Compound	Space group	Case	Method	Remark	Result
amorphous Si<sub>3</sub>N<sub>4</sub> surface with 4.3 NH<sub>2</sub> nm⁻² and 4.3 NH nm⁻²	-	reaction [C2H2N3]* + HfCl4 → Cl* + [C2H2N3]HfCl3 at a full inhibitor layer of 1,2,4-triazole (bound by triazole + NH2* → C2H2N3* + NH3; 3.4 per nm²), less one molecule per cell,, 1.16 nm² slab cell, gas phase at 10 Pa	transition-state theory on r2SCAN+rVV10	not checked against measurements; from a constrained structure, not a true saddle; its edge-sharing tetrahedra may be unusually reactive; one patch of a glass that a learned potential made; the slab has a lower form; with estimated vibrations	Arrhenius activation energy for reaction from the adsorbed state (250 °C) 2.35 eV; log10 A (s⁻¹), reaction from the adsorbed state, 250 °C 13.1; log10 of the surface reaction rate constant relative to the adsorbed state, k in s⁻¹, T = 250 °C -9.5; base-10 logarithm of the reverse rate coefficient in s⁻¹ at 250 °C 4.1; log10 of the probability of reaction per gas-surface collision at 250 °C -6.5
OH-terminated amorphous SiO<sub>2</sub> (4.1 OH nm⁻²)	-	tricarbonyl(trimethylenemethane)ruthenium adsorbed on a full inhibitor layer of butyl(dimethylamino)dimethylsilane (bound by SiMe2(nBu)(NMe2) + H* → SiC6H15* + C2H7N; 2.1 per nm²), less one molecule per cell,, simulation cell cross-section 1.45 nm²	HSE06-D3(BJ)//r2SCAN+rVV10	not checked against measurements; one patch of a glass that a learned potential made; the slab has a lower form	ΔE<sub>ads</sub> for the molecularly adsorbed state (negative = stable) -0.73 eV
fluorinated w-ZnO(10-10) (11.9 F/nm²)	-	reaction Zn(CH3COO)* + F* → Zn vacancy + ZnF(CH3COO)(g) at a top Zn atom (originally bonded to 4 F and 1 O), 1.34 nm^2 surface supercell	ωB97M-V//r2SCAN+rVV10	not checked against measurements; the surface is metastable, as it has a lower form	desorption energy (E<sub>des</sub>) of the etch product 2.89 eV
the gas-phase reaction ZrCp2Me2 + HF → ZrCpMe2F + CpH	-	-	PBE0-D3(BJ)	not checked against measurements	reaction enthalpy at 298 K -8.1 kJ/mol; ΔS of reaction at T = 298 K and p = 1 bar 61 J/(mol K)
single Mo adatom on the Cu_0.75Zn_0.25 top layer of Cu(100)	-	-	transition-state theory on PBEsol with r2SCAN+rVV10's prefactor	not checked against measurements; the added element's arrangement is assumed	site-to-site jump frequency per path along the easiest direction at 25 °C 33 s⁻¹; site-to-site jump frequency per path along the easiest direction at 100 °C 5100 s⁻¹; site-to-site jump frequency per path along the easiest direction at 250 °C 1.6e+06 s⁻¹; site-to-site jump frequency per path along the easiest direction at 400 °C 3.9e+07 s⁻¹
a free-standing (10-10) film of 12 cation layers cut from α (corundum, R-3c) Al2O3	-	indexed on a 4.8 × 4.8 × 13.0 Å cell, with 2 H2O taken up on each face per 62 Å² cell	LDA on r2SCAN+rVV10 geometries	not checked against measurements	0 K formation energy E<sub>f</sub> relative to bulk corundum (R-3c) and H<sub>2</sub>O(g) 201.4 meV per cation
monoclinic HfO2(010) between TiN(001) electrodes with 7.5 more O per nm²	-	model's 36 Ti atoms bonded to six N in the electrode in a stack	PBEsol on r2SCAN geometries	atoms' shifts narrowly missed their lab check; one small model of the interface	initial-state ⟨ΔE<sub>B</sub>⟩ of Ti 2p referenced to the mean line inside the electrode 0.09 eV; minimum initial-state contribution to the Ti 2p binding-energy shift, measured from the mean line inside the electrode -0.07 eV; highest initial-state Ti 2p chemical shift referenced to the mean peak position inside the electrode 0.27 eV
gas-phase reaction CH3C(CH2)OH → CH3CCH + H2O	-	-	optB88-vdW//PBE0-D3(BJ)	not checked against measurements	reaction enthalpy at 298 K 127.9 kJ/mol
dissociation of adsorbed TiBr<sub>3</sub> into adsorbed TiBr<sub>2</sub> and an adsorbed Br atom on Al-terminated γ-TiAl(110)	-	-	harmonic transition-state theory on rev-vdW-DF2	this method missed its lab check on barriers	log10 of the forward rate constant in s⁻¹ at 200 °C 8.8; log10 of the forward rate constant in s⁻¹ at 300 °C 9.4; log10 of the forward rate constant in s⁻¹ at 400 °C 9.9; log10 of the reverse reaction rate per site in s⁻¹ at unit coverages and 300 °C 11.3
alpha-GeTe	R3m	indium at the germanium position (InGe)	DD-RSH-CAM	-	r<sub>min</sub>(In–Te), charge state q = -1 3.06 Å; In dopant offset from the lattice site at q = -1 0.13 Å
alpha-CaF<sub>2</sub>	-	silicon at the calcium position (SiCa), at the chemical-potential limit giving the lowest formation energy, Δμ(Si) = 0 eV, Δμ(Ca) = -4 eV (elemental references)	r2SCAN with HSE06 band edges	an unsure finite-size correction; not checked against measurements	formation energy at the VBM for charge state -3 27.48 eV; formation energy at the VBM for charge state -4 36.67 eV
bare Rh(111) slab	-	surface Rh atom (bonded to 9 Rh, and to C of the adsorbate; 0.1 Å above the adsorbate-free surface's top heavy atom; one of 5 alike) beside the adsorbed product of the step Ru(dmbd)(CO)3 → Ru(dmbd)(CO)2* + CO* (dmbd = 2,3-dimethylbutadiene), at a coverage of 1.01/nm²	r2SCAN ΔSCF on r2SCAN+rVV10 geometries	its lab check passed, but had no case like this; the product may have lower forms	Rh 3d5/2 XPS peak position on a Fermi-referenced binding-energy scale calibrated with one measured line 306.92 eV; XPS chemical shift of Rh 3d5/2 from the substrate component -0.30 eV; Rh 3d5/2 CLS in the initial-state approximation, relative to the substrate peak -0.44 eV; relaxation contribution to the Rh 3d5/2 chemical shift with respect to the substrate peak 0.14 eV